Simulation summary

Q: What does r2SCAN+rVV10 give for a surface P atom (bonded to 3 In, and to Mo of the adsorbate; 0.3 Å below the adsorbate-free surface's top heavy atom) beside intact adsorbed MoO2Cl2 on InP(110) (clean surface) (at a coverage of 0.68/nm²)?
A: The shortest bond length P-In is 2.55 Å, the longest bond length P-In is 2.57 Å and the bond length P-Mo (to the adsorbate) is 2.56 Å.